{"formula": "monoclinic hafnium oxide", "case": "point defect Co_{i}, overall spin moment 1 μB when the defect charge is +2, 2 μB when it is +1", "xc": "r2SCAN", "remark": "a lower electronic state was found; the host also self-traps holes; such barriers missed their lab check, and real ones can be far lower", "classical thermal barrier for hole capture from the 1D configuration-coordinate model, starting charge state +1 [eV]": 0.32, "Marcus activation energy for hole capture by the defect in charge state +1 [eV]": 0.29}